Relaxed structures from a DFT study of an O vacancy holding one H in amorphous In-Y oxide (In:Y = 5:1)

They can include metastable forms and reference structures, such as a clean host or a free molecule. Learned potentials proposed many of the starting structures, and made any amorphous part.

A periodic cell (HIn50O89Y10, charge -1), relaxed in r2SCAN:
150
Lattice="12.629 0 0 0 12.629 0 0 0 12.629" pbc="T T T"
In 4.547 2.656 0.007
In 7.014 7.066 0.429
O 1.147 12.379 0.535
O 9.346 3.856 0.59
O 11.828 5.152 0.668
O 12.074 8.168 0.652
In 0.211 10.251 0.69
In 1.133 4.243 0.823
O 9.34 7.13 0.773
O 5.554 8.505 0.835
O 10.986 1.359 1.106
O 3.095 3.694 1.135
Y 3.291 11.804 1.13
O 7.59 11.799 1.139
In 9.248 0.328 1.377
In 4.251 5.559 1.522
In 3.542 8.203 1.49
In 6.821 9.933 1.538
In 7.573 3.696 1.627
O 2.166 9.847 1.564
O 4.408 1.206 1.828
O 5.52 3.809 1.798
In 10.942 3.536 1.91
In 0.032 0.596 2.059
O 1.416 5.919 2.111
In 6.226 0.343 2.174
O 7.263 5.874 2.165
O 0.388 2.828 2.301
In 12.136 6.775 2.331
O 7.836 1.67 2.372
O 5.136 11.061 2.368
O 12.352 10.872 2.622
In 9.07 6.953 2.835
O 7.957 8.885 2.898
In 3.91 2.968 3.029
O 10.607 5.379 3.091
O 10.745 8.106 3.492
O 2.686 11.842 3.455
O 9.799 12.092 3.547
O 3.131 8.262 3.592
O 3.967 5.098 3.659
Y 1.512 9.791 3.822
O 10.783 2.732 3.915
O 7.992 3.851 3.915
In 10.728 10.164 3.88
O 0.103 0.647 4.109
In 2.239 6.227 4.061
O 0.592 7.581 4.127
O 6.459 0.017 4.279
Y 6.258 5.297 4.29
In 0.381 2.994 4.425
O 2.54 2.308 4.486
O 5.398 3.036 4.53
In 4.605 11.407 4.489
In 7.314 2.037 4.69
O 5.717 7.319 4.704
In 9.814 4.356 4.848
O 8.369 6.546 4.759
In 7.397 8.549 4.902
In 1.962 0.364 5.022
In 10.848 0.869 5.079
O 0.949 4.844 5.052
In 8.146 11.727 5.114
O 12.351 9.82 5.315
O 9.096 9.927 5.316
In 4.155 8.395 5.435
O 5.831 9.988 5.498
In 11.806 7.408 5.635
O 3.014 10.239 5.615
O 8.867 0.984 5.774
O 3.903 0.224 6.055
In 4.197 2.426 6.148
O 2.928 6.684 6.142
O 12.126 2.213 6.218
O 10.784 5.568 6.235
O 6.272 1.802 6.579
O 6.762 5.395 6.649
O 8.936 3.692 6.761
In 8.77 6.426 6.81
O 10.767 11.894 6.807
O 1.169 12.432 6.926
O 10.373 8.069 7.045
Y 1.501 4.964 7.12
O 7.666 8.282 7.082
In 12.577 10.681 7.158
O 7.607 11.385 7.215
O 2.41 2.814 7.266
O 0.376 7.072 7.547
In 3.023 11.461 7.53
In 5.01 6.044 7.644
O 4.531 8.192 7.598
In 7.056 3.45 7.683
O 4.903 3.861 7.696
In 6.123 9.603 7.732
Y 9.322 9.898 7.692
In 6.184 0.217 7.902
In 9.536 0.446 8.031
In 2.339 7.813 8.005
Y 0.401 1.693 8.114
O 1.77 9.857 8.156
Y 10.407 4.037 8.35
O 0.006 4.059 8.414
O 4.923 11.187 8.439
O 7.81 1.193 8.749
O 3.046 5.713 8.672
O 11.526 9.782 8.714
O 10.814 1.86 8.846
O 9.389 6.107 8.809
In 11.305 7.552 8.914
In 3.602 2.957 9.127
O 4.875 1.297 9.194
O 7.445 9.421 9.413
O 5.926 6.377 9.544
O 9.516 11.427 9.566
O 2.466 12.106 9.627
O 7.696 3.596 9.664
O 1.692 2.471 9.838
In 7.927 7.4 9.794
O 2.49 8.005 10.132
O 12.328 0.257 10.419
In 2.299 10.094 10.362
In 0.386 4.25 10.473
O 12.065 6.402 10.518
O 9.902 8.206 10.481
In 11.432 10.986 10.453
In 4.447 12.299 10.499
O 10.829 3.911 10.598
In 7.488 1.621 10.756
O 4.34 3.926 10.819
Y 3.692 6.167 10.76
In 6.437 4.672 10.881
In 7.941 10.896 10.898
O 6.495 12.339 10.907
In 1.498 0.96 11.32
Y 10.937 1.829 11.307
O 0.462 9.767 11.253
O 7.962 6.083 11.436
O 1.761 5.371 11.604
In 0.796 7.436 11.699
O 9.084 0.82 11.825
O 3.701 10.764 11.787
Y 10.147 5.554 11.87
O 3.509 0.949 11.975
O 0.323 2.699 12.065
O 6.603 2.847 12.192
O 5.352 5.911 12.276
O 7.977 9.4 12.351
In 10.035 8.838 12.501
O 10.819 10.777 12.495
H 2.322 7.817 12.587

A periodic cell (HIn50O89Y10, charge -1), relaxed in HSE06:
150
Lattice="12.629 0 0 0 12.629 0 0 0 12.629" pbc="T T T"
In 4.519 2.674 0.044
In 6.965 7.017 0.472
O 12.147 8.15 0.538
O 1.177 12.434 0.534
In 0.239 10.24 0.647
O 9.322 3.894 0.666
O 11.791 5.168 0.691
O 9.254 7.106 0.734
In 1.102 4.28 0.843
O 5.543 8.521 0.752
O 10.981 1.388 1.118
Y 3.288 11.819 1.128
O 3.061 3.71 1.162
O 7.609 11.821 1.255
In 9.214 0.419 1.369
In 3.55 8.198 1.492
O 2.193 9.85 1.54
In 6.798 9.954 1.471
In 4.204 5.563 1.574
In 7.534 3.705 1.653
O 4.401 1.224 1.845
O 5.484 3.831 1.845
In 10.928 3.592 1.953
In 0.002 0.577 2.052
O 1.344 5.954 2.148
In 6.206 0.35 2.215
O 7.241 5.856 2.205
O 0.35 2.894 2.324
In 12.083 6.852 2.288
O 7.798 1.698 2.392
O 5.123 11.074 2.361
O 12.408 10.959 2.537
In 9.049 7.005 2.81
O 10.657 8.394 2.855
O 7.765 8.79 2.853
In 3.875 2.975 3.06
O 10.594 5.472 3.156
O 2.686 11.857 3.469
O 3.044 8.236 3.604
O 9.856 12.139 3.556
O 3.884 5.084 3.714
Y 1.524 9.858 3.797
In 10.802 10.209 3.821
O 10.768 2.795 3.948
O 7.936 3.841 3.96
O 0.103 0.711 4.086
In 2.151 6.258 4.075
O 0.391 7.588 4.182
O 6.478 -0.001 4.302
Y 6.213 5.281 4.292
In 0.358 3.039 4.443
O 2.5 2.339 4.514
In 4.606 11.402 4.493
O 5.374 3.009 4.551
In 7.301 2.02 4.725
O 5.684 7.275 4.749
O 8.416 6.564 4.758
In 9.734 4.373 4.856
In 7.351 8.542 4.862
In 1.934 0.383 5.021
In 10.856 0.894 5.066
In 8.209 11.729 5.076
O 0.848 4.913 5.153
O 9.128 9.909 5.204
O 12.434 10.089 5.203
In 4.122 8.374 5.425
O 5.807 9.954 5.47
O 3.041 10.238 5.596
O 8.88 0.977 5.762
In 11.962 7.039 5.828
O 3.885 0.226 6.027
O 2.804 6.751 6.133
O 12.152 2.187 6.22
In 4.212 2.395 6.169
O 10.727 5.437 6.332
O 6.279 1.788 6.611
O 6.784 5.401 6.672
O 8.92 3.629 6.791
In 8.755 6.465 6.816
O 10.749 11.858 6.818
O 1.187 12.435 6.938
O 10.467 8.017 7.005
O 7.715 8.327 6.994
In 12.601 10.678 7.131
Y 1.616 4.907 7.181
O 7.64 11.344 7.167
O 2.454 2.787 7.298
In 3.047 11.448 7.508
O 4.569 8.153 7.57
Y 9.387 9.89 7.566
In 7.051 3.451 7.691
O 4.905 3.859 7.705
In 5.077 6.046 7.71
O 0.402 6.969 7.674
In 6.152 9.584 7.686
In 6.245 0.183 7.902
In 2.361 7.806 8.011
In 9.579 0.427 8.051
Y 0.427 1.69 8.12
O 1.787 9.836 8.114
Y 10.427 4.022 8.326
O 0.046 4.038 8.415
O 4.969 11.175 8.381
O 3.107 5.746 8.67
O 11.545 9.761 8.691
O 7.853 1.112 8.789
O 10.849 1.852 8.842
O 9.363 6.119 8.798
In 11.272 7.554 8.964
O 4.944 1.275 9.212
In 3.65 2.897 9.158
O 7.456 9.348 9.376
O 9.548 11.381 9.544
O 5.944 6.371 9.594
O 2.543 12.069 9.579
O 7.603 3.532 9.681
O 1.722 2.449 9.841
In 7.95 7.373 9.867
O 2.526 8.014 10.119
In 2.352 10.098 10.347
O 12.348 0.25 10.439
In 11.464 10.968 10.435
In 0.369 4.262 10.473
O 12.081 6.383 10.51
In 4.473 12.302 10.508
O 10.807 3.916 10.59
O 9.911 8.125 10.569
In 7.456 1.594 10.771
O 4.324 3.919 10.829
Y 3.694 6.155 10.787
In 7.953 10.835 10.806
In 6.412 4.644 10.913
O 6.522 12.286 10.921
O 0.522 9.792 11.214
Y 10.949 1.836 11.3
In 1.497 0.995 11.351
O 7.928 6.029 11.467
O 1.751 5.373 11.606
In 0.832 7.444 11.645
O 9.085 0.9 11.845
O 3.715 10.793 11.788
Y 10.13 5.559 11.887
O 3.522 0.971 11.958
O 0.32 2.735 12.052
O 6.566 2.821 12.22
O 5.319 5.872 12.307
O 8.021 9.477 12.349
H 2.39 7.795 12.536
O 10.875 10.732 12.453
In 10.045 8.833 12.595

A periodic cell (In50O90Y10), relaxed in r2SCAN:
150
Lattice="12.629 0 0 0 12.629 0 0 0 12.629" pbc="T T T"
O 3.014 7.254 0.184
In 7.082 7.038 0.435
O 1.08 12.467 0.507
O 9.331 3.881 0.565
O 12.221 8.161 0.645
O 11.821 5.174 0.665
In 0.129 10.322 0.667
In 1.078 4.193 0.773
O 9.41 7.154 0.762
O 10.944 1.392 1.088
O 3.056 3.694 1.067
O 7.576 11.792 1.102
Y 3.207 12.003 1.123
O 5.651 8.335 1.194
In 4.005 5.628 1.3
In 9.212 0.36 1.358
In 3.69 8.797 1.406
O 2.065 10.029 1.53
In 7.547 3.71 1.59
In 6.891 9.922 1.585
O 5.493 3.855 1.702
O 4.408 1.254 1.826
In 10.904 3.56 1.902
In 6.197 0.324 2.119
In 12.596 0.626 2.067
O 1.461 5.843 2.089
O 7.36 5.884 2.162
O 7.779 1.683 2.339
O 0.35 2.834 2.282
In 12.19 6.768 2.316
O 5.069 11.002 2.276
O 12.293 10.922 2.608
In 9.131 6.984 2.839
O 8.105 8.974 2.935
In 3.935 3.074 2.974
O 10.643 5.405 3.091
O 4.03 5.344 3.359
O 3.18 8.344 3.431
O 2.684 11.909 3.446
O 10.796 8.123 3.511
O 9.755 12.124 3.53
Y 1.477 9.831 3.794
O 10.763 2.758 3.899
O 7.984 3.874 3.884
In 10.673 10.191 3.865
In 2.262 6.292 4.016
O 0.091 0.678 4.114
O 0.631 7.628 4.088
O 6.41 0.04 4.226
Y 6.282 5.389 4.209
O 2.561 2.383 4.431
In 0.367 3.048 4.399
O 5.353 3.204 4.525
In 4.573 11.438 4.464
In 7.264 2.082 4.643
O 8.378 6.587 4.749
O 5.743 7.394 4.679
In 9.803 4.384 4.837
In 7.424 8.596 4.911
In 1.96 0.442 5.01
O 1.001 4.881 5.013
In 10.822 0.908 5.072
In 8.11 11.77 5.109
O 12.332 9.844 5.297
O 9.092 9.982 5.347
In 4.147 8.434 5.37
O 5.828 10.042 5.467
In 11.802 7.47 5.603
O 2.989 10.25 5.575
O 8.824 1.031 5.741
O 3.885 0.264 6.045
In 4.168 2.498 6.122
O 2.968 6.713 6.058
O 12.116 2.267 6.187
O 10.794 5.61 6.203
O 6.228 1.855 6.528
O 6.744 5.459 6.639
O 8.916 3.755 6.735
In 8.778 6.459 6.801
O 10.762 11.958 6.79
O 1.17 12.469 6.918
O 10.372 8.1 7.05
Y 1.496 5.028 7.092
O 7.655 8.316 7.095
In 12.563 10.727 7.131
O 2.397 2.87 7.244
O 7.578 11.426 7.207
O 0.391 7.13 7.51
In 3.01 11.491 7.518
In 7.032 3.505 7.645
In 5 6.103 7.638
O 4.5 8.249 7.576
O 4.881 3.915 7.703
In 6.102 9.652 7.711
Y 9.307 9.921 7.707
In 6.142 0.269 7.864
In 9.504 0.474 8.015
In 2.335 7.864 8.024
Y 0.371 1.742 8.081
O 1.775 9.898 8.174
Y 10.383 4.076 8.327
O 12.617 4.105 8.37
O 4.899 11.234 8.431
O 3.029 5.847 8.643
O 7.774 1.236 8.704
O 11.526 9.831 8.688
O 10.783 1.898 8.815
O 9.38 6.141 8.806
In 11.33 7.596 8.917
In 3.6 2.987 9.125
O 4.875 1.331 9.218
O 7.386 9.455 9.418
O 7.689 3.639 9.623
O 5.893 6.434 9.573
O 9.48 11.455 9.562
O 2.471 12.132 9.669
O 1.683 2.5 9.802
In 7.907 7.436 9.762
O 2.377 8.044 10.232
O 12.297 0.286 10.377
In 0.359 4.282 10.421
O 9.861 8.312 10.41
In 2.259 10.143 10.395
In 11.405 11.019 10.427
O 12.06 6.472 10.547
In 4.447 12.307 10.514
O 10.82 3.937 10.567
In 7.472 1.639 10.711
O 4.34 3.994 10.81
Y 3.723 6.269 10.789
In 6.432 4.699 10.859
In 7.913 10.897 10.908
O 6.482 12.354 10.924
In 1.469 0.99 11.273
Y 10.905 1.851 11.275
O 0.425 9.844 11.268
O 7.968 6.107 11.41
O 1.733 5.341 11.558
O 9.056 0.838 11.804
Y 10.158 5.562 11.845
In 0.925 7.367 11.793
O 3.696 10.754 11.867
O 3.49 0.986 11.967
O 0.282 2.707 12.014
O 6.613 2.875 12.142
O 5.37 5.933 12.346
In 10.021 8.841 12.439
O 7.903 9.344 12.35
O 10.739 10.78 12.475
In 4.564 2.692 12.599

A periodic cell (HIn50O89Y10, charge +1), relaxed in r2SCAN:
150
Lattice="12.629 0 0 0 12.629 0 0 0 12.629" pbc="T T T"
O 5.852 8.681 0.223
O 9.517 3.801 0.446
O 11.997 5.61 0.417
In 6.874 6.919 0.538
In 3.709 8.755 0.452
O 9.221 7.305 0.7
O 12.09 8.291 0.719
In 0.276 10.293 0.651
O 1.034 12.432 0.702
In 9.218 12.433 0.75
In 1.042 4.218 0.828
O 10.847 1.203 1.042
O 3.097 3.797 1.178
In 7.632 3.485 1.43
In 3.671 5.96 1.393
In 6.927 10.059 1.365
Y 3.163 11.937 1.397
O 7.959 1.375 1.497
O 2.189 9.837 1.559
O 5.606 2.838 1.786
In 6.135 0.715 2.048
In 10.805 3.256 1.981
O 7.27 5.564 2.049
O 5.331 11.301 2.046
O 1.529 5.948 2.059
In 12.189 0.215 2.255
O 0.232 3.04 2.333
In 12.128 6.762 2.313
O 8.281 11.355 2.288
O 7.59 8.497 2.642
In 9.041 6.876 2.739
O 12.417 10.692 2.661
O 4.11 0.859 2.783
O 10.597 5.303 2.916
H 3.807 8.062 2.884
In 3.934 3.007 3.078
O 4.064 5.218 3.341
O 10.683 8.015 3.541
O 3.153 8.132 3.595
O 7.993 3.585 3.687
O 10.451 12.208 3.696
Y 1.465 9.631 3.847
O 2.713 11.481 3.78
In 10.794 10.085 3.902
O 0.269 0.765 4.102
O 10.769 2.71 4.054
In 2.245 6.1 4.12
O 0.583 7.457 4.099
O 6.588 0.38 4.155
Y 6.292 5.315 4.188
In 4.795 11.806 4.262
In 8.398 11.961 4.306
In 0.365 2.996 4.437
O 2.564 2.413 4.618
O 8.388 6.301 4.65
O 5.742 7.345 4.579
O 5.384 3.275 4.712
In 9.698 4.404 4.742
In 7.277 8.756 4.689
O 8.975 10.091 5.031
In 2.048 0.391 5.051
In 7.364 2.186 5.079
O 0.957 4.824 5.151
O 5.6 10.112 5.171
In 10.985 0.877 5.288
In 4.253 8.462 5.387
O 12.301 9.686 5.367
In 11.731 7.336 5.598
O 8.878 0.833 5.805
O 2.555 9.636 5.989
O 3.972 0.141 6.128
O 3.105 6.554 6.066
In 4.115 2.541 6.198
O 10.66 5.513 6.243
O 12.245 2.195 6.302
O 8.692 3.549 6.581
O 6.65 5.559 6.636
In 8.657 6.58 6.722
O 6.151 1.904 6.799
O 7.6 8.437 6.802
O 10.82 11.902 6.849
O 10.284 8.089 6.994
O 1.246 12.336 6.984
Y 1.477 4.964 7.225
In 12.571 10.661 7.156
O 7.373 11.275 7.168
O 2.369 2.746 7.401
O 0.335 7.095 7.386
Y 9.278 10.033 7.399
O 4.544 8.301 7.547
In 3.023 11.258 7.493
In 4.855 6.173 7.596
In 2.243 8.007 7.559
In 6.858 3.728 7.662
In 5.997 0.142 7.827
O 4.699 4.02 7.77
In 6.132 9.644 7.776
In 9.401 0.466 7.992
Y 10.299 4.062 8.23
Y 0.349 1.666 8.254
O 12.578 4.02 8.418
O 1.817 9.817 8.514
O 4.796 11.159 8.593
O 9.189 6.128 8.721
O 2.843 6.19 8.681
O 11.551 9.752 8.694
O 10.632 1.917 8.764
In 11.267 7.637 8.872
O 7.638 0.512 9.052
In 3.567 2.802 9.19
O 9.606 11.34 9.344
O 4.98 1.302 9.44
O 7.454 9.416 9.422
O 7.603 3.47 9.544
O 5.822 6.421 9.544
In 7.907 7.435 9.856
O 1.662 2.493 9.983
O 2.403 12.209 10.015
O 12.129 6.42 10.327
O 12.238 0.433 10.401
In 11.425 11.118 10.395
O 10.731 4.034 10.483
In 0.316 4.298 10.467
In 2.21 10.143 10.54
In 7.88 11.264 10.522
O 9.902 8.023 10.63
In 7.219 1.627 10.731
O 4.28 4.002 10.719
Y 3.657 6.204 10.704
In 6.406 4.731 10.759
In 4.39 12.333 10.758
O 0.308 9.854 11.226
Y 10.761 1.99 11.316
O 2.535 8.108 11.311
O 9.017 0.655 11.44
In 1.396 0.998 11.503
O 7.861 6.071 11.459
O 6.339 12.38 11.455
O 1.773 5.379 11.64
Y 10.123 5.681 11.805
In 0.598 7.22 11.9
O 3.655 10.688 12.033
O 0.159 2.807 12.087
O 6.593 3.075 12.066
O 3.513 1.033 12.319
O 5.177 5.776 12.424
O 8.309 10.367 12.376
In 4.497 2.906 12.546
In 9.985 9.036 12.485
O 10.893 10.973 12.57

A periodic cell (HIn50O89Y10, charge +1), relaxed in HSE06:
150
Lattice="12.629 0 0 0 12.629 0 0 0 12.629" pbc="T T T"
O 5.848 8.657 0.312
O 11.997 5.604 0.417
In 3.699 8.738 0.447
O 9.51 3.808 0.489
In 6.854 6.889 0.532
In 0.28 10.274 0.649
O 9.218 7.312 0.71
O 12.11 8.274 0.715
O 1.038 12.423 0.705
In 9.215 12.457 0.732
In 1.042 4.219 0.828
O 10.85 1.2 1.061
O 3.095 3.802 1.182
In 7.62 3.483 1.443
In 3.656 5.962 1.403
In 6.945 10.059 1.38
Y 3.168 11.927 1.388
O 7.935 1.377 1.479
O 2.198 9.836 1.554
O 5.597 2.842 1.784
In 10.802 3.265 2.006
O 5.354 11.326 2.024
In 6.125 0.73 2.057
O 7.265 5.569 2.057
O 1.511 5.939 2.075
In 12.192 0.187 2.246
O 0.215 3.088 2.342
In 12.123 6.759 2.321
O 8.309 11.372 2.259
O 7.642 8.546 2.687
O 12.412 10.672 2.652
O 4.11 0.858 2.779
In 9.033 6.896 2.755
O 10.585 5.322 2.92
H 3.772 8.048 2.878
In 3.939 3.014 3.083
O 4.053 5.222 3.343
O 10.68 8.023 3.559
O 3.145 8.124 3.605
O 7.984 3.571 3.7
O 10.48 12.202 3.705
Y 1.47 9.625 3.84
O 2.706 11.478 3.767
In 10.804 10.08 3.914
O 6.602 0.376 4.144
O 0.274 0.78 4.068
O 10.771 2.735 4.071
In 2.232 6.099 4.127
O 0.567 7.452 4.11
Y 6.293 5.321 4.201
In 4.788 11.819 4.242
In 8.427 11.99 4.258
In 0.378 3 4.431
O 2.57 2.409 4.609
O 5.769 7.356 4.568
O 5.376 3.279 4.719
In 9.684 4.415 4.749
O 8.392 6.271 4.655
In 7.261 8.807 4.699
In 2.041 0.394 5.025
O 8.976 10.136 5.03
In 7.357 2.177 5.087
O 5.576 10.119 5.128
O 0.975 4.811 5.163
In 10.986 0.892 5.277
In 4.269 8.442 5.375
O 12.31 9.705 5.37
In 11.729 7.34 5.617
O 8.886 0.832 5.785
O 2.571 9.609 5.971
O 3.951 0.141 6.082
O 3.103 6.553 6.068
In 4.111 2.539 6.196
O 10.649 5.53 6.242
O 12.287 2.161 6.277
O 8.693 3.552 6.595
O 6.638 5.558 6.642
In 8.646 6.597 6.715
O 6.14 1.89 6.792
O 7.614 8.46 6.789
O 10.815 11.918 6.853
O 10.296 8.103 7.031
O 1.267 12.314 6.968
In 12.565 10.691 7.146
Y 1.478 4.98 7.229
O 7.356 11.242 7.234
O 2.376 2.774 7.4
O 0.347 7.112 7.385
Y 9.273 10.056 7.364
In 3.046 11.217 7.411
O 4.57 8.282 7.52
In 4.854 6.157 7.615
In 2.26 8.002 7.552
In 6.856 3.722 7.654
O 4.707 4.007 7.772
In 6.13 9.621 7.819
In 6.013 0.143 7.854
In 9.432 0.481 8.004
Y 0.356 1.698 8.242
Y 10.29 4.089 8.239
O 12.575 4.033 8.417
O 1.89 9.806 8.514
O 4.781 11.162 8.548
O 10.655 1.943 8.74
O 9.13 6.105 8.696
O 2.852 6.193 8.679
O 11.604 9.788 8.707
In 11.3 7.687 8.889
O 7.67 0.568 9.02
In 3.564 2.799 9.187
O 9.597 11.325 9.347
O 4.944 1.28 9.417
O 7.558 3.47 9.545
O 7.399 9.363 9.475
O 5.802 6.403 9.561
In 7.915 7.401 9.861
O 1.659 2.484 9.973
O 2.383 12.208 10.09
O 12.133 6.438 10.318
O 12.219 0.441 10.412
In 11.427 11.131 10.406
O 10.727 4.04 10.5
In 0.303 4.296 10.465
In 2.218 10.136 10.538
In 7.876 11.219 10.507
O 9.899 8.017 10.621
In 7.24 1.623 10.728
O 4.265 3.988 10.723
Y 3.644 6.183 10.711
In 6.389 4.719 10.766
In 4.375 12.338 10.761
O 0.321 9.889 11.23
Y 10.785 1.993 11.326
O 2.522 8.092 11.315
O 9.034 0.684 11.442
O 6.35 12.365 11.36
In 1.395 0.987 11.497
O 7.854 6.056 11.468
O 1.754 5.363 11.628
Y 10.115 5.665 11.849
In 0.597 7.197 11.905
O 3.672 10.663 12.025
O 0.172 2.806 12.082
O 6.579 3.056 12.061
O 3.529 1.032 12.327
O 5.166 5.761 12.419
O 8.294 10.355 12.367
In 9.966 9.029 12.47
In 4.488 2.908 12.551
O 10.882 10.945 12.558

A periodic cell (HIn50O89Y10, charge +1), relaxed in r2SCAN:
150
Lattice="12.629 0 0 0 12.629 0 0 0 12.629" pbc="T T T"
O 9.546 3.861 0.382
O 12.001 5.582 0.435
In 6.88 6.883 0.442
O 5.654 8.503 0.435
O 1.143 12.444 0.615
O 9.228 7.236 0.668
O 12.067 8.287 0.735
In 0.185 10.316 0.727
In 9.286 0.019 0.921
In 1.014 4.15 0.868
O 10.981 1.231 0.996
O 3.087 3.695 1.181
In 6.823 9.998 1.274
Y 3.254 11.815 1.276
In 7.646 3.657 1.399
In 3.663 5.845 1.4
O 2.11 9.815 1.553
O 5.666 2.855 1.767
In 3.931 8.639 1.755
O 7.615 11.796 1.775
O 8.322 1.735 1.87
In 10.688 3.202 1.992
In 12.521 0.489 2.143
O 7.262 5.659 2.064
O 1.474 5.867 2.086
In 6.458 0.855 2.174
O 0.2 2.85 2.326
O 4.921 10.512 2.285
In 12.106 6.745 2.359
O 4.405 0.651 2.607
In 9.044 6.957 2.718
O 7.857 8.783 2.664
O 12.343 10.886 2.68
O 10.555 5.299 2.903
In 3.968 2.909 3.034
O 4.036 5.131 3.366
O 10.701 8.068 3.507
O 3.046 8.196 3.627
O 2.642 11.551 3.748
O 9.972 12.15 3.734
O 7.932 3.758 3.781
Y 1.405 9.671 3.892
In 10.7 10.16 3.868
O 10.73 2.735 4.05
In 2.267 6.163 4.108
O 0.541 7.44 4.125
O 0.16 0.705 4.161
Y 6.23 5.347 4.193
In 4.755 11.715 4.204
O 6.603 0.312 4.277
O 5.692 7.433 4.358
O 2.561 2.29 4.499
In 0.34 2.976 4.471
O 8.344 6.483 4.642
O 5.373 3.196 4.654
In 9.695 4.464 4.735
In 7.327 8.664 4.686
In 8.208 11.831 4.981
In 1.987 0.343 5.102
In 7.382 2.237 5.059
O 1.043 4.773 5.129
In 10.87 0.855 5.192
O 9.018 9.937 5.17
In 4.22 8.506 5.308
O 5.649 10.13 5.308
O 12.221 9.704 5.358
In 11.703 7.419 5.62
O 8.87 0.992 5.966
O 2.522 9.735 6.027
O 3.944 0.154 6.134
In 4.105 2.494 6.146
O 3.112 6.561 6.076
O 10.677 5.572 6.201
O 12.136 2.177 6.292
O 6.573 5.59 6.549
O 8.695 3.69 6.586
In 8.653 6.552 6.728
O 6.172 1.952 6.787
O 7.586 8.392 6.83
O 10.735 11.879 6.827
O 7.479 11.371 7.018
O 1.183 12.373 7.013
O 10.306 8.045 7.141
In 12.532 10.706 7.125
Y 1.529 5.012 7.202
O 2.362 2.732 7.331
O 0.381 7.153 7.381
In 2.292 8.072 7.55
O 4.551 8.321 7.476
In 6.848 3.791 7.63
In 4.83 6.205 7.594
In 6.129 9.698 7.619
Y 9.299 9.95 7.553
In 2.994 11.37 7.632
O 4.67 4.039 7.714
In 6.035 0.196 7.801
In 9.44 0.469 8.054
Y 0.345 1.71 8.217
Y 10.312 4.091 8.206
O 12.604 4.069 8.375
O 4.896 11.194 8.536
O 1.866 9.816 8.59
O 9.014 5.991 8.7
O 2.859 6.238 8.724
O 11.598 9.824 8.726
O 10.637 1.944 8.82
In 11.454 7.715 8.918
O 7.652 0.42 9.082
In 3.59 2.812 9.131
O 7.527 9.469 9.267
O 5.032 1.343 9.41
O 9.625 11.355 9.433
O 7.586 3.407 9.499
O 5.815 6.426 9.541
In 7.917 7.464 9.786
O 2.474 12.285 9.781
O 1.683 2.563 9.925
O 12.284 0.472 10.404
O 10.793 4.079 10.446
In 0.377 4.334 10.436
O 12.24 6.449 10.355
In 11.421 11.184 10.464
O 9.951 7.972 10.554
In 2.184 10.275 10.578
In 7.878 11.213 10.593
In 7.237 1.603 10.716
O 4.314 3.999 10.668
In 6.449 4.704 10.703
Y 3.721 6.188 10.738
In 4.432 12.368 10.694
Y 10.784 2.039 11.28
O 2.484 8.13 11.327
O 0.302 9.99 11.296
In 1.462 1.063 11.436
O 7.873 6.08 11.391
O 9.023 0.72 11.549
O 6.358 12.382 11.471
O 1.833 5.368 11.697
Y 10.144 5.693 11.768
O 3.653 10.815 11.928
In 0.61 7.128 12.046
O 0.201 2.82 12.05
O 6.651 3.069 12.061
H 2.931 8.477 12.118
O 3.524 1.091 12.207
O 8.096 9.892 12.187
O 5.209 5.644 12.434
In 9.954 8.979 12.443
In 4.545 2.918 12.512
O 10.736 10.96 12.617
